Relaxed structures from a DFT study of Ca on Sn's site in SnO2 (P42/mnm)

They can include metastable forms and reference structures, such as a clean host or a free molecule. Learned potentials proposed many of the starting structures, and made any amorphous part.

A periodic cell (CaO80Sn39, net moment 2 μB), relaxed in HSE06:
120
Lattice="9.5191 -4.7596 -6.4013 -4.7596 -9.5191 6.4013 -9.5191 4.7596 -6.4013" pbc="T T T"
O 1.012 -1.001 -10.992
O 1.527 -3.369 -9.57
O -1.473 -1.429 -9.617
O -3.313 1.466 -9.621
Sn 0.092 -0.084 -9.522
O -3.846 -5.652 -8.014
O 3.882 -3.851 -7.987
O -0.891 -3.803 -8.012
Sn -2.369 -2.374 -8.01
Sn 2.428 -2.407 -7.995
O -3.83 -0.925 -8.008
O -5.662 0.907 -8.001
O 0.969 -0.954 -7.93
O -3.268 -7.924 -6.404
O 3.303 -6.233 -6.404
O -1.419 -6.148 -6.404
Sn -4.749 -4.751 -6.404
Sn 4.785 -4.801 -6.404
Sn 0.025 -4.734 -6.404
O -3.295 -3.291 -6.404
O 1.512 -3.333 -6.404
O 6.254 -3.314 -6.404
O -6.214 -1.462 -6.404
O -1.458 -1.448 -6.404
Sn -4.747 -0.017 -6.404
O -3.288 1.442 -6.404
O -8.062 1.475 -6.404
Ca -9.355 4.599 -6.404
O 0.969 -0.954 -4.878
O -0.922 -8.59 -4.81
O 3.809 -8.607 -4.796
Sn 7.127 -7.171 -4.819
Sn -2.363 -7.102 -4.823
Sn 2.367 -7.143 -4.805
Sn -7.233 -7.044 -4.803
O -3.846 -5.652 -4.795
O 0.922 -5.689 -4.806
O 5.677 -5.701 -4.792
O 3.882 -3.851 -4.822
O -5.705 -3.84 -4.816
O -0.891 -3.803 -4.797
Sn -7.148 -2.373 -4.806
Sn -2.369 -2.374 -4.799
Sn 2.428 -2.407 -4.814
O -8.596 -0.919 -4.808
O -3.83 -0.925 -4.801
O -5.662 0.907 -4.808
Sn -7.112 2.356 -4.778
O -5.732 -8.544 -4.65
Sn 0.092 -0.084 -3.287
O -1.382 -11.021 -3.173
Sn -0.019 -9.497 -3.218
Sn 4.745 -9.502 -3.199
O 1.444 -8.054 -3.199
O 6.216 -8.059 -3.201
O -3.334 -8.029 -3.219
O -6.241 -6.203 -3.217
O -1.462 -6.2 -3.21
O 3.3 -6.226 -3.203
Sn 0.018 -4.759 -3.209
Sn 4.759 -4.777 -3.206
Sn -9.538 -4.738 -3.19
Sn -4.774 -4.742 -3.209
O 1.527 -3.369 -3.238
O -8.075 -3.294 -3.208
O -3.304 -3.3 -3.207
O -6.219 -1.467 -3.204
O -10.981 -1.44 -3.198
O -1.473 -1.429 -3.192
Sn -9.502 0.001 -3.199
Sn -4.76 -0.017 -3.202
O -3.314 1.466 -3.188
O 1.012 -1.002 -1.817
Sn 2.286 -11.804 -1.605
O 0.894 -10.367 -1.582
O -5.665 -8.611 -1.606
O -0.964 -8.572 -1.623
O 3.814 -8.6 -1.592
Sn -7.137 -7.154 -1.61
Sn -2.406 -7.106 -1.612
Sn 2.371 -7.133 -1.602
O -8.593 -5.686 -1.606
O -3.873 -5.682 -1.614
O 0.923 -5.679 -1.599
O -10.441 -3.83 -1.597
O -5.71 -3.847 -1.611
O -0.913 -3.845 -1.616
Sn -7.152 -2.383 -1.602
Sn -2.392 -2.412 -1.588
Sn 2.408 -2.404 -1.629
Sn -11.882 -2.343 -1.584
O -8.597 -0.929 -1.601
O -3.842 -0.941 -1.616
O -1.416 -10.987 -0.003
O 3.31 -11 -0.003
Sn -4.761 -9.507 -0.003
Sn -0.066 -9.443 -0.003
O -3.31 -8.04 -0.003
O 1.428 -8.035 -0.003
O -10.987 -6.217 -0.003
O -6.223 -6.24 -0.003
O -1.471 -6.2 -0.003
Sn -9.523 -4.772 -0.003
Sn -4.795 -4.769 -0.003
Sn 0.003 -4.747 -0.003
O -3.346 -3.362 -0.003
O -8.066 -3.312 -0.003
O -1.574 -1.508 -0.003
O 0.893 -10.368 1.577
O -5.665 -8.611 1.599
O -0.964 -8.572 1.617
Sn -7.137 -7.154 1.604
Sn -2.406 -7.106 1.606
O -8.593 -5.686 1.6
O -3.873 -5.682 1.608
O -0.913 -3.845 1.61
O -1.382 -11.021 3.166
O -3.333 -8.029 3.213
O -6.241 -6.203 3.21
O -5.732 -8.544 4.644

A periodic cell (CaO80Sn39, charge +1, net moment 3 μB), relaxed in HSE06:
120
Lattice="9.5191 -4.7596 -6.4013 -4.7596 -9.5191 6.4013 -9.5191 4.7596 -6.4013" pbc="T T T"
O 0.989 -0.988 -11.024
O 1.498 -3.326 -9.614
O -1.419 -1.486 -9.621
O -3.37 1.498 -9.573
O -3.843 -5.674 -8.011
O -0.879 -3.836 -8.012
O 3.856 -3.829 -8.005
Sn -2.342 -2.413 -8.011
Sn 2.386 -2.364 -8.014
O -3.782 -0.95 -8.016
O 0.911 -0.906 -8.016
O -5.634 0.842 -7.98
O -3.213 -7.986 -6.418
O 3.308 -6.215 -6.401
O -1.414 -6.147 -6.391
Sn -4.755 -4.762 -6.402
Sn 4.77 -4.767 -6.406
Sn 0.044 -4.745 -6.4
O -3.283 -3.314 -6.402
O 1.489 -3.297 -6.411
O 6.251 -3.313 -6.422
O -6.183 -1.485 -6.398
O -1.442 -1.474 -6.4
Sn -4.682 -0.084 -6.397
Sn 0.003 -0.006 -6.431
O -8.063 1.484 -6.403
O -3.328 1.459 -6.387
O 0.95 -0.944 -4.865
O -0.938 -8.574 -4.81
O 3.824 -8.604 -4.79
Sn 7.132 -7.175 -4.819
Sn -7.165 -7.116 -4.772
Sn -2.38 -7.095 -4.818
Sn 2.391 -7.136 -4.799
O -3.857 -5.668 -4.789
O 0.955 -5.666 -4.793
O 5.695 -5.691 -4.811
O -5.688 -3.843 -4.81
O -0.873 -3.816 -4.787
O 3.863 -3.845 -4.8
Sn -7.133 -2.386 -4.802
Sn -2.349 -2.41 -4.795
Sn 2.418 -2.399 -4.808
O -8.574 -0.918 -4.81
O -3.782 -0.946 -4.772
O -5.625 0.852 -4.813
Sn -7.03 2.273 -4.799
O -5.765 -8.521 -4.607
Sn 0.008 -0.012 -3.366
O -1.439 -10.983 -3.219
Sn -0.036 -9.462 -3.215
Sn 4.751 -9.51 -3.196
O -3.293 -8.079 -3.217
O 6.227 -8.074 -3.204
O 1.447 -8.041 -3.199
O -6.289 -6.152 -3.167
O -1.46 -6.21 -3.204
O 3.322 -6.229 -3.195
Sn -4.786 -4.754 -3.196
Sn 0.019 -4.777 -3.197
Sn 4.796 -4.797 -3.211
Sn -9.514 -4.748 -3.195
O -8.061 -3.298 -3.202
O -3.288 -3.315 -3.2
O 1.488 -3.309 -3.192
O -10.985 -1.458 -3.206
O -6.205 -1.471 -3.202
O -1.419 -1.452 -3.16
Sn -9.499 -0.015 -3.206
Sn -4.74 -0.037 -3.18
O -3.327 1.473 -3.189
Sn -4.85 -9.429 -3.123
O 0.978 -0.974 -1.762
Sn 2.251 -11.771 -1.603
O 0.853 -10.366 -1.596
O -0.956 -8.571 -1.603
O 3.823 -8.609 -1.593
Sn -7.189 -7.113 -1.585
Sn -2.402 -7.123 -1.607
Sn 2.386 -7.14 -1.596
O -8.641 -5.676 -1.58
O -3.875 -5.702 -1.607
O 0.948 -5.672 -1.589
O -0.908 -3.863 -1.61
O -10.438 -3.824 -1.609
O -5.683 -3.828 -1.596
Sn 2.492 -2.49 -1.603
Sn -7.135 -2.381 -1.597
Sn -2.404 -2.444 -1.574
Sn -11.861 -2.333 -1.576
O -8.579 -0.923 -1.609
O -3.824 -0.939 -1.595
O -5.729 -8.559 -1.537
Ca 4.654 -14.175 0.042
O -1.455 -10.966 -0.007
O 3.309 -11.008 -0.019
Sn -0.051 -9.461 0.015
O -3.309 -8.061 0.002
O 1.44 -8.046 0.003
O -11.011 -6.207 -0.001
O -6.268 -6.198 0.013
O -1.47 -6.219 0.005
Sn -4.795 -4.782 0.006
Sn -0.006 -4.768 0.001
Sn -9.535 -4.728 0.003
O -3.339 -3.377 0.012
O -8.062 -3.293 0.005
O -1.499 -1.578 -0.016
O -5.703 -8.588 1.539
O 0.897 -10.424 1.584
O -0.959 -8.589 1.627
Sn -7.174 -7.124 1.604
Sn -2.405 -7.129 1.606
O -8.635 -5.672 1.606
O -3.882 -5.717 1.617
O -0.905 -3.858 1.608
O -1.448 -10.986 3.213
O -3.33 -8.085 3.24
O -6.259 -6.193 3.207
O -5.774 -8.511 4.548

A periodic cell (CaO80Sn39, charge +2, net moment 2 μB), relaxed in HSE06:
120
Lattice="9.5191 -4.7596 -6.4013 -4.7596 -9.5191 6.4013 -9.5191 4.7596 -6.4013" pbc="T T T"
O 1.014 -1.031 -10.996
O -1.482 -1.439 -9.631
Sn 0.06 -0.082 -9.569
O -3.304 1.462 -9.632
O 1.531 -3.387 -9.544
O -3.837 -5.663 -8.012
O -0.881 -3.828 -7.997
O 3.867 -3.829 -7.978
Sn -2.35 -2.408 -8.017
Sn 2.412 -2.393 -7.984
O 0.952 -0.954 -7.969
O -3.788 -0.947 -8.005
O -5.607 0.816 -8.008
Sn -6.801 2.334 -7.895
Sn -0.023 0.008 -6.469
Ca -9.212 4.396 -6.493
O -3.265 -8.01 -6.441
O -1.411 -6.166 -6.37
O 3.299 -6.197 -6.379
Sn -4.755 -4.755 -6.408
Sn 4.756 -4.759 -6.394
Sn 0.04 -4.731 -6.375
O -3.297 -3.303 -6.408
O 1.51 -3.283 -6.352
O 6.23 -3.295 -6.408
O -6.194 -1.456 -6.405
O -1.456 -1.467 -6.404
Sn -4.682 -0.077 -6.381
O -8.016 1.536 -6.422
O -3.315 1.456 -6.414
O 0.967 -0.904 -4.912
O -5.701 -8.599 -4.785
O -0.918 -8.566 -4.792
O 3.8 -8.615 -4.788
Sn 7.143 -7.179 -4.831
Sn -7.207 -7.058 -4.815
Sn -2.417 -7.148 -4.834
Sn 2.389 -7.111 -4.777
O -3.864 -5.677 -4.804
O 5.699 -5.682 -4.831
O -5.702 -3.842 -4.813
O -0.898 -3.802 -4.77
Sn -7.123 -2.358 -4.8
Sn -2.389 -2.394 -4.806
Sn 2.476 -2.286 -4.837
O -8.572 -0.898 -4.811
O -3.825 -0.94 -4.77
O -5.634 0.921 -4.824
O 0.985 -5.56 -4.713
O 3.811 -3.838 -4.749
Sn -7.102 2.333 -4.718
Sn -0.03 -0.03 -3.408
O -1.374 -11.02 -3.155
Sn -0.02 -9.478 -3.199
Sn 4.75 -9.509 -3.199
O 6.223 -8.067 -3.215
O -3.359 -8.049 -3.222
O 1.432 -8.008 -3.191
O -6.245 -6.211 -3.221
O -1.519 -6.246 -3.207
O 3.346 -6.227 -3.189
Sn -4.781 -4.755 -3.206
Sn -0.136 -4.813 -3.173
Sn 4.839 -4.824 -3.222
Sn -9.49 -4.703 -3.185
O -8.055 -3.264 -3.196
O -3.302 -3.319 -3.206
O -10.989 -1.467 -3.201
O -6.21 -1.44 -3.201
O -1.521 -1.404 -3.205
Sn -9.498 -0.019 -3.189
Sn -4.758 0.005 -3.187
O -3.288 1.457 -3.185
O 1.23 -2.881 -3.038
O 0.911 -1.658 -2.259
Sn 2.301 -11.813 -1.605
O 0.924 -10.35 -1.587
O -5.688 -8.612 -1.645
O -0.963 -8.566 -1.611
O 3.813 -8.609 -1.596
Sn -7.142 -7.147 -1.614
Sn -2.437 -7.132 -1.595
Sn 2.39 -7.119 -1.601
O -8.626 -5.694 -1.584
O -3.885 -5.69 -1.606
O 0.972 -5.584 -1.63
O -0.972 -3.865 -1.591
O -10.438 -3.827 -1.597
O -5.706 -3.837 -1.605
Sn -7.118 -2.351 -1.592
Sn -2.446 -2.407 -1.583
Sn -11.876 -2.332 -1.572
O -8.589 -0.921 -1.575
O -3.864 -0.926 -1.597
O -1.392 -10.952 -0.02
O 3.318 -11.014 -0.016
Sn -0.024 -9.421 -0.005
O -3.328 -8.053 0.003
O 1.431 -7.991 -0.002
O -6.247 -6.222 -0.012
O -1.455 -6.222 -0.001
Sn -4.799 -4.774 0.005
Sn -9.485 -4.687 0.017
Sn 0.014 -4.741 0.002
O -3.357 -3.357 0.011
O -8.059 -3.245 0.019
O -1.537 -1.529 -0.029
O -11.02 -6.093 0.057
O -5.717 -8.587 1.51
O 0.905 -10.37 1.584
O -0.969 -8.6 1.627
Sn -7.17 -7.118 1.592
Sn -2.407 -7.131 1.605
O -8.599 -5.653 1.608
O -3.877 -5.713 1.614
O -0.884 -3.841 1.611
O -1.361 -11.019 3.224
O -6.211 -6.248 3.212
O -3.336 -8.137 3.253
O -5.655 -8.655 4.677

A periodic cell (CaO80Sn39, charge +1, net moment 1 μB), relaxed in HSE06:
120
Lattice="9.5191 -4.7596 -6.4013 -4.7596 -9.5191 6.4013 -9.5191 4.7596 -6.4013" pbc="T T T"
O 1.013 -1.033 -10.999
O -1.481 -1.439 -9.635
Sn 0.058 -0.082 -9.574
O -3.303 1.459 -9.636
O 1.528 -3.39 -9.548
O -3.837 -5.665 -8.015
O -0.884 -3.829 -8
O 3.866 -3.829 -7.982
Sn -2.351 -2.41 -8.02
Sn 2.411 -2.395 -7.987
O -3.786 -0.951 -8.008
O 0.951 -0.955 -7.974
O -5.608 0.812 -8.011
Sn -6.8 2.332 -7.897
Sn -0.025 0.007 -6.473
Ca -9.204 4.385 -6.502
O -3.27 -8.015 -6.443
O -1.413 -6.168 -6.373
O 3.3 -6.198 -6.383
Sn -4.756 -4.756 -6.411
Sn 4.756 -4.761 -6.397
Sn 0.039 -4.733 -6.379
O -3.299 -3.306 -6.411
O 1.506 -3.287 -6.358
O 6.228 -3.298 -6.411
O -6.193 -1.458 -6.407
O -1.457 -1.468 -6.408
Sn -4.682 -0.079 -6.384
O -8.019 1.533 -6.423
O -3.317 1.454 -6.417
O 0.965 -0.906 -4.915
O -5.699 -8.602 -4.797
O -0.921 -8.565 -4.794
O 3.798 -8.615 -4.792
Sn 7.144 -7.179 -4.835
Sn -7.207 -7.06 -4.818
Sn -2.419 -7.15 -4.837
Sn 2.387 -7.112 -4.78
O -3.863 -5.68 -4.807
O 5.702 -5.688 -4.834
O -5.704 -3.843 -4.816
O -0.901 -3.802 -4.774
O 3.811 -3.841 -4.752
Sn -7.124 -2.36 -4.803
Sn -2.39 -2.396 -4.809
Sn 2.474 -2.29 -4.839
O -8.572 -0.901 -4.813
O -3.825 -0.943 -4.772
O -5.635 0.92 -4.827
O 0.985 -5.562 -4.715
Sn -7.103 2.33 -4.721
Sn -0.033 -0.03 -3.41
O -1.375 -11.02 -3.159
Sn -0.022 -9.479 -3.202
Sn 4.749 -9.509 -3.202
O -3.362 -8.05 -3.225
O 6.222 -8.07 -3.218
O 1.429 -8.011 -3.194
O -6.243 -6.213 -3.225
O -1.519 -6.245 -3.211
O 3.347 -6.229 -3.193
Sn -4.782 -4.756 -3.209
Sn -0.136 -4.81 -3.175
Sn 4.84 -4.828 -3.226
Sn -9.492 -4.704 -3.188
O -8.057 -3.267 -3.198
O -3.305 -3.322 -3.209
O -10.989 -1.467 -3.203
O -6.21 -1.441 -3.204
O -1.523 -1.405 -3.208
Sn -9.5 -0.021 -3.192
Sn -4.759 0.003 -3.19
O -3.289 1.454 -3.187
O 1.218 -2.876 -3.031
O 0.904 -1.653 -2.246
Sn 2.302 -11.816 -1.607
O 0.924 -10.353 -1.59
O -5.69 -8.611 -1.65
O -0.965 -8.567 -1.614
O 3.811 -8.609 -1.599
Sn -7.143 -7.147 -1.617
Sn -2.437 -7.132 -1.598
Sn 2.388 -7.12 -1.604
O -8.627 -5.696 -1.585
O -3.884 -5.691 -1.608
O 0.972 -5.586 -1.633
O -0.978 -3.866 -1.591
O -10.441 -3.826 -1.6
O -5.708 -3.838 -1.608
Sn -7.119 -2.353 -1.595
Sn -2.446 -2.407 -1.586
Sn -11.879 -2.334 -1.575
O -8.59 -0.925 -1.578
O -3.864 -0.93 -1.6
O -1.393 -10.953 -0.024
O 3.32 -11.013 -0.018
Sn -0.026 -9.423 -0.008
O -3.33 -8.055 -0.001
O 1.429 -7.994 -0.006
O -6.247 -6.221 -0.015
O -1.454 -6.222 -0.004
Sn -4.8 -4.775 0.002
Sn -9.488 -4.688 0.015
Sn 0.013 -4.742 -0.001
O -3.357 -3.358 0.008
O -8.062 -3.247 0.016
O -1.535 -1.526 -0.033
O -11.024 -6.091 0.057
O -5.72 -8.586 1.508
O 0.905 -10.373 1.582
O -0.972 -8.6 1.624
Sn -7.171 -7.118 1.589
Sn -2.408 -7.132 1.603
O -8.6 -5.655 1.606
O -3.877 -5.714 1.61
O -0.887 -3.84 1.608
O -1.363 -11.017 3.223
O -6.21 -6.248 3.209
O -3.339 -8.137 3.252
O -5.657 -8.656 4.683

A periodic cell (CaO80Sn39, charge +2, net moment 2 μB), relaxed in HSE06:
120
Lattice="9.5191 -4.7596 -6.4013 -4.7596 -9.5191 6.4013 -9.5191 4.7596 -6.4013" pbc="T T T"
O 0.998 -0.999 -10.997
O -1.421 -1.448 -9.65
O 1.5 -3.325 -9.612
O -3.323 1.466 -9.619
Sn -0.004 -0.001 -9.445
O -3.861 -5.667 -8.012
O -0.872 -3.817 -8.019
O 3.876 -3.841 -8.006
Sn -2.344 -2.412 -8.011
Sn 2.417 -2.397 -8.002
O -3.775 -0.951 -8.029
O 0.946 -0.94 -7.953
O -5.609 0.843 -7.989
O -3.253 -7.962 -6.403
O 3.302 -6.221 -6.403
O -1.423 -6.137 -6.403
Sn -4.758 -4.752 -6.403
Sn 4.766 -4.783 -6.403
Sn 0.044 -4.741 -6.403
O -3.285 -3.309 -6.403
O 1.505 -3.313 -6.403
O 6.255 -3.314 -6.403
O -6.186 -1.486 -6.403
O -1.443 -1.47 -6.403
Sn -4.674 -0.097 -6.403
Sn -0.004 -0.001 -6.403
O -3.32 1.45 -6.403
O -8.066 1.49 -6.403
O 0.945 -0.94 -4.854
O -0.949 -8.58 -4.815
O 3.815 -8.602 -4.795
Sn 7.116 -7.201 -4.829
Sn -2.365 -7.079 -4.829
Sn 2.376 -7.14 -4.803
Sn -7.273 -7.013 -4.798
O -3.861 -5.667 -4.794
O 0.936 -5.678 -4.795
O 5.7 -5.701 -4.815
O -5.708 -3.85 -4.813
O -0.872 -3.817 -4.788
O 3.876 -3.84 -4.801
Sn -7.143 -2.381 -4.806
Sn -2.344 -2.412 -4.796
Sn 2.416 -2.397 -4.804
O -3.774 -0.951 -4.777
O -8.579 -0.911 -4.813
O -5.61 0.843 -4.818
Sn -7.014 2.252 -4.798
O -5.766 -8.521 -4.595
Sn -0.004 -0.001 -3.361
O -1.445 -10.987 -3.217
Sn -0.039 -9.468 -3.221
Sn 4.734 -9.505 -3.198
O -3.347 -8.073 -3.249
O 6.229 -8.071 -3.202
O 1.437 -8.046 -3.2
O -6.268 -6.196 -3.21
O -1.478 -6.209 -3.202
O 3.314 -6.234 -3.2
Sn 0.017 -4.776 -3.198
Sn 4.79 -4.813 -3.221
Sn -9.558 -4.708 -3.184
Sn -4.785 -4.745 -3.207
O -8.082 -3.287 -3.205
O -3.29 -3.312 -3.203
O 1.5 -3.325 -3.195
O -6.205 -1.475 -3.205
O -10.997 -1.45 -3.203
O -1.421 -1.448 -3.156
Sn -4.729 -0.054 -3.184
Sn -9.502 -0.016 -3.207
O -3.323 1.466 -3.188
O 0.998 -0.999 -1.81
Sn 2.246 -11.773 -1.608
O 0.842 -10.364 -1.588
O -5.713 -8.581 -1.551
O -0.993 -8.57 -1.628
O 3.811 -8.61 -1.592
Sn -7.184 -7.124 -1.601
Sn -2.424 -7.109 -1.609
Sn 2.376 -7.14 -1.599
O -8.644 -5.681 -1.604
O -3.896 -5.704 -1.617
O 0.941 -5.671 -1.592
O -0.906 -3.853 -1.611
O -10.468 -3.82 -1.59
O -5.704 -3.843 -1.61
Sn 2.505 -2.508 -1.608
Sn -7.143 -2.381 -1.602
Sn -2.403 -2.442 -1.576
Sn -11.884 -2.32 -1.576
O -8.583 -0.919 -1.61
O -3.819 -0.941 -1.59
O -1.448 -10.971 -0.002
O 3.298 -11.011 -0.002
Sn -0.094 -9.424 -0.002
O -3.325 -8.051 -0.002
O 1.418 -8.035 -0.002
O -11.023 -6.207 -0.002
O -6.273 -6.208 -0.002
O -1.483 -6.212 -0.002
Sn -4.812 -4.78 -0.002
Sn -0.01 -4.769 -0.002
Sn -9.534 -4.738 -0.002
O -3.345 -3.384 -0.002
O -8.07 -3.299 -0.002
O -1.515 -1.559 -0.002
Ca -0.005 0 -0.002
O -5.713 -8.581 1.547
O 0.841 -10.364 1.584
O -0.993 -8.57 1.624
Sn -7.184 -7.124 1.597
Sn -2.424 -7.109 1.605
O -8.644 -5.68 1.6
O -3.896 -5.704 1.613
O -0.906 -3.853 1.607
O -1.445 -10.987 3.213
O -3.347 -8.073 3.245
O -6.268 -6.196 3.206
O -5.766 -8.522 4.591

A periodic cell (CaO80Sn39, net moment 2 μB), relaxed in HSE06:
120
Lattice="9.5191 -4.7596 -6.4013 -4.7596 -9.5191 6.4013 -9.5191 4.7596 -6.4013" pbc="T T T"
O 0.971 -0.977 -11.049
O 1.48 -3.317 -9.617
O -1.427 -1.491 -9.62
O -3.378 1.501 -9.573
O -3.848 -5.675 -8.016
O -0.887 -3.838 -8.014
O 3.833 -3.834 -8.007
Sn -2.355 -2.414 -8.012
Sn 2.377 -2.366 -8.011
O -3.797 -0.948 -8.023
O 0.904 -0.909 -8.006
O -5.654 0.847 -7.983
O -3.186 -8.012 -6.403
O -1.414 -6.158 -6.403
O 3.306 -6.208 -6.403
Sn -4.764 -4.773 -6.403
Sn 0.035 -4.751 -6.403
Sn 4.762 -4.748 -6.403
O -3.29 -3.32 -6.403
O 1.463 -3.28 -6.403
O 6.227 -3.303 -6.403
O -6.189 -1.485 -6.403
O -1.451 -1.48 -6.403
Sn -4.694 -0.077 -6.403
Sn 0 -0.013 -6.403
O -8.07 1.48 -6.403
O -3.345 1.467 -6.403
O -0.919 -8.579 -4.791
O 3.836 -8.591 -4.805
Sn 7.122 -7.177 -4.822
Sn -7.168 -7.116 -4.777
Sn -2.368 -7.108 -4.818
Sn 2.391 -7.137 -4.804
O -3.848 -5.675 -4.79
O 0.95 -5.673 -4.795
O 5.681 -5.69 -4.809
O -5.684 -3.841 -4.807
O -0.887 -3.838 -4.793
O 3.833 -3.834 -4.8
Sn -7.132 -2.387 -4.805
Sn -2.355 -2.414 -4.794
Sn 2.377 -2.366 -4.796
O -8.575 -0.92 -4.814
O -3.797 -0.948 -4.784
O 0.904 -0.909 -4.801
O -5.654 0.847 -4.824
Sn -7.046 2.283 -4.802
O -5.772 -8.519 -4.59
O -1.447 -10.986 -3.218
Sn -0.001 -9.503 -3.205
Sn 4.741 -9.521 -3.208
O -3.288 -8.091 -3.214
O 1.459 -8.053 -3.202
O 6.221 -8.08 -3.208
O -6.287 -6.151 -3.168
O -1.457 -6.22 -3.2
O 3.314 -6.226 -3.198
Sn -4.778 -4.761 -3.198
Sn 0.013 -4.778 -3.198
Sn 4.777 -4.783 -3.216
Sn -9.52 -4.743 -3.201
O -8.06 -3.294 -3.203
O -3.298 -3.32 -3.197
O 1.481 -3.317 -3.19
O -10.976 -1.461 -3.206
O -6.205 -1.466 -3.207
O -1.427 -1.491 -3.187
Sn -9.506 -0.018 -3.208
Sn -4.742 -0.023 -3.189
O -3.378 1.501 -3.234
Sn -4.853 -9.436 -3.12
O 0.972 -0.977 -1.757
Sn 2.351 -11.876 -1.628
O 0.901 -10.427 -1.599
O -0.931 -8.595 -1.606
O 3.836 -8.601 -1.598
Sn -7.189 -7.113 -1.592
Sn -2.392 -7.146 -1.607
Sn 2.387 -7.147 -1.601
O -8.643 -5.669 -1.585
O -3.869 -5.717 -1.61
O 0.944 -5.68 -1.591
O -0.915 -3.868 -1.612
O -10.438 -3.819 -1.615
O -5.683 -3.831 -1.6
Sn 2.473 -2.476 -1.603
Sn -7.128 -2.378 -1.601
Sn -2.397 -2.418 -1.583
Sn -11.887 -2.349 -1.587
O -8.57 -0.913 -1.61
O -3.838 -0.93 -1.596
O -5.73 -8.566 -1.528
Ca 4.595 -14.12 -0.002
O -1.472 -10.962 -0.002
O 3.301 -10.995 -0.002
Sn -0.014 -9.503 -0.002
O -3.303 -8.072 -0.002
O 1.453 -8.058 -0.002
O -11.014 -6.206 -0.002
O -6.273 -6.187 -0.002
O -1.466 -6.229 -0.002
Sn -4.786 -4.786 -0.002
Sn -0.012 -4.769 -0.002
Sn -9.546 -4.719 -0.002
O -3.341 -3.372 -0.002
O -8.063 -3.287 -0.002
O -1.492 -1.596 -0.002
O -5.73 -8.566 1.524
O 0.901 -10.427 1.595
O -0.931 -8.595 1.602
Sn -7.189 -7.113 1.588
Sn -2.392 -7.146 1.603
O -8.643 -5.669 1.581
O -3.869 -5.717 1.606
O -0.915 -3.868 1.608
Sn -4.853 -9.436 3.115
O -1.447 -10.986 3.214
O -3.288 -8.091 3.21
O -6.287 -6.151 3.164
O -5.772 -8.519 4.586

A periodic cell (CaO80Sn39, charge -1, net moment 1 μB), relaxed in HSE06:
120
Lattice="9.5191 -4.7596 -6.4013 -4.7596 -9.5191 6.4013 -9.5191 4.7596 -6.4013" pbc="T T T"
O 1 -0.992 -11.002
O 1.524 -3.369 -9.573
O -1.477 -1.467 -9.593
O -3.355 1.492 -9.579
O -3.83 -5.657 -8.014
O -0.9 -3.82 -8.007
O 3.858 -3.837 -7.987
Sn -2.374 -2.38 -8.008
Sn 2.395 -2.372 -8.006
O -3.841 -0.926 -7.996
O 0.933 -0.921 -7.989
O -5.686 0.91 -7.994
O -3.225 -7.939 -6.421
O -1.408 -6.152 -6.394
O 3.306 -6.225 -6.403
Sn -4.751 -4.763 -6.404
Sn 4.785 -4.784 -6.408
Sn 0.025 -4.734 -6.402
O -3.298 -3.297 -6.401
O 1.495 -3.314 -6.411
O 6.243 -3.311 -6.424
O -6.214 -1.46 -6.4
O -1.461 -1.452 -6.402
Sn -4.759 -0.003 -6.399
O -8.06 1.468 -6.403
O -3.3 1.451 -6.389
Ca -9.444 4.69 -6.359
O 0.969 -0.955 -4.885
O -0.913 -8.581 -4.806
O 3.813 -8.609 -4.791
Sn -7.117 -7.158 -4.783
Sn -2.378 -7.111 -4.815
Sn 2.379 -7.138 -4.802
Sn 7.134 -7.148 -4.812
O -3.843 -5.652 -4.79
O 0.94 -5.675 -4.804
O 5.667 -5.692 -4.79
O 3.865 -3.855 -4.82
O -5.688 -3.833 -4.813
O -0.894 -3.801 -4.795
Sn -7.14 -2.377 -4.802
Sn -2.377 -2.371 -4.798
Sn 2.427 -2.407 -4.816
O -8.594 -0.924 -4.806
O -3.841 -0.919 -4.795
O -5.679 0.918 -4.804
Sn -7.133 2.381 -4.78
O -5.724 -8.547 -4.653
Sn 0.097 -0.091 -3.287
O -1.38 -11.015 -3.175
Sn -4.757 -9.512 -3.203
Sn -0.021 -9.489 -3.212
Sn 4.756 -9.509 -3.198
O 6.208 -8.063 -3.203
O -3.281 -8.033 -3.194
O 1.45 -8.048 -3.198
O -6.263 -6.163 -3.175
O -1.446 -6.199 -3.21
O 3.305 -6.22 -3.198
Sn -9.494 -4.778 -3.202
Sn -4.779 -4.753 -3.199
Sn 0.018 -4.758 -3.207
Sn 4.762 -4.762 -3.197
O 1.511 -3.35 -3.234
O -8.056 -3.305 -3.206
O -3.307 -3.305 -3.206
O -6.222 -1.462 -3.202
O -10.97 -1.446 -3.203
O -1.475 -1.434 -3.193
Sn -9.5 0.005 -3.199
Sn -4.775 0.001 -3.198
O -3.32 1.472 -3.189
O 0.989 -0.981 -1.781
Sn 2.285 -11.802 -1.6
O 0.901 -10.368 -1.593
O -5.685 -8.588 -1.588
O -0.93 -8.573 -1.597
O 3.823 -8.598 -1.594
Sn -7.145 -7.144 -1.597
Sn -2.384 -7.116 -1.607
Sn 2.378 -7.132 -1.599
O -8.592 -5.682 -1.583
O -3.856 -5.681 -1.605
O 0.928 -5.679 -1.595
O -0.918 -3.854 -1.615
O -10.413 -3.834 -1.617
O -5.695 -3.835 -1.598
Sn -11.857 -2.351 -1.587
Sn -7.146 -2.382 -1.598
Sn -2.402 -2.418 -1.587
Sn 2.389 -2.383 -1.62
O -8.594 -0.931 -1.601
O -3.854 -0.939 -1.621
O -1.427 -10.981 -0.007
O 3.313 -10.993 -0.022
Sn -4.757 -9.512 -0.027
Sn -0.024 -9.482 0.015
O -3.297 -8.049 0.001
O 1.447 -8.046 0.002
O -10.979 -6.217 -0.002
O -6.224 -6.23 0.011
O -1.46 -6.206 0.005
Sn -9.527 -4.762 0.001
Sn -4.784 -4.774 0.004
Sn 0.004 -4.744 0
O -3.348 -3.36 0.01
O -8.062 -3.305 0.003
O -1.572 -1.532 -0.019
O 0.944 -10.432 1.578
O -5.66 -8.617 1.592
O -0.931 -8.591 1.62
Sn -7.133 -7.154 1.61
Sn -2.39 -7.126 1.606
O -8.589 -5.677 1.606
O -3.863 -5.696 1.611
O -0.916 -3.848 1.611
O -1.393 -11.016 3.169
O -3.319 -8.039 3.21
O -6.236 -6.203 3.211
O -5.74 -8.533 4.608
